[r2SCAN] Ag1 Rb2 S4 Ta1 in #70: magnetic moment per atom = 0.00 Bohr magnetons per atom
[r2SCAN] B1 In2 Pt8 in #123: magnetic moment per atom = 0.00 Bohr magnetons per atom
[r2SCAN] CsCuMo2O8 in P-3m1 (remark: the magnetic order is undecided): magnetic moment per atom = 0.17 Bohr magnetons per atom
[PBE] B2O3 in Pna21: magnetic moment per atom = 0.00 Bohr magnetons per atom
[r²SCAN+rVV10] Ni16 Si7 Ti6 in #225: magnetic moment per atom = 0.00 Bohr magnetons per atom
[PBE] Co7 N1 P1 in #216: magnetic moment per atom = 0.93 Bohr magnetons per atom
[PBE] Eu2SiO4 in C2/m: magnetic moment per atom = 2.00 Bohr magnetons per atom; vs observed: Eu2SiO4 (orthorhombic, Pnma): saturation moment per atom = 1.86 μB (single crystal, 0 K)
[r2SCAN] Cr1 F6 K1 Pt1 in #216: magnetic moment per atom = 0.56 Bohr magnetons per atom
[HSE06] silver bromide in #131: magnetic moment per atom = 0.00 Bohr magnetons per atom
[r2SCAN] Cu2 Zr1 in #191: magnetic moment per atom = 0.00 Bohr magnetons per atom
[PBE] Cl5 Lu1 Rb2 in #70: magnetic moment per atom = 0.00 Bohr magnetons per atom
[HSE06] Pb2YSbO6 in C2/c: magnetic moment per atom = 0.00 Bohr magnetons per atom
[r2SCAN] Hf2 Os1 Zn1 in #225: magnetic moment per atom = 0.00 Bohr magnetons per atom
[r2SCAN] HfTaFe4 in P63mc: magnetic moment per atom = 1.29 Bohr magnetons per atom
[r²SCAN+U] Na-ordered P2-NaCo2O4 in #59: magnetic moment per atom = 0.00 Bohr magnetons per atom
[r²SCAN+rVV10] Rb3AlC8Cl6 in P1: magnetic moment per atom = 0.00 Bohr magnetons per atom
[r²SCAN+rVV10] sodium tetrachlorocobaltate in #62 (remark: the magnetic order is undecided): magnetic moment per atom = 0.00 Bohr magnetons per atom
[PBE] Ca2 Mg1 N2 in #139: magnetic moment per atom = 0.00 Bohr magnetons per atom
[r2SCAN] lithium metathioborate in #33: magnetic moment per atom = 0.00 Bohr magnetons per atom
[r²SCAN+rVV10] Ag1 Hg1 Te2 Tl1 in #36: magnetic moment per atom = 0.00 Bohr magnetons per atom
[r2SCAN] NbMn2Sb3 in P63/mcm: magnetic moment per atom = 1.36 Bohr magnetons per atom
[r2SCAN] Fe2 Ir1 in #63: magnetic moment per atom = 2.34 Bohr magnetons per atom
[r²SCAN+rVV10] Ge1 Na2 Pt1 in #194: magnetic moment per atom = 0.00 Bohr magnetons per atom
[r2SCAN] C2 Eu1 Na1 O6 in #148 (remark: the magnetic order is undecided): magnetic moment per atom = 0.60 Bohr magnetons per atom